First-principles data

C49 TiSi2, averaged over orientations, single crystal with fully diffuse surfaces by RPBE + a Boltzmann size-effect model (remark: not checked against measurements; its bulk resistivity comes from a calculation that missed its lab check) → thin-film resistivity at 295 K (5 nm thick) 49.6 μΩ cm, thin-film resistivity at 295 K (10 nm thick) 36.7 μΩ cm, thin-film resistivity at 295 K (20 nm thick) 29.6 μΩ cm, thin-film resistivity at 295 K (50 nm thick) 25.2 μΩ cm
orthorhombic Al2Ti [Cmmm, no. 65], (101) top surface, current along [10-1], single crystal with fully diffuse surfaces, with the a axis shorter than b by r2SCAN + a Boltzmann size-effect model (remark: not checked against measurements; its bulk resistivity comes from a calculation that missed its lab check) → thin-film resistivity at 295 K (5 nm thick) 39.5 μΩ cm, thin-film resistivity at 295 K (10 nm thick) 28.4 μΩ cm, thin-film resistivity at 295 K (20 nm thick) 22.5 μΩ cm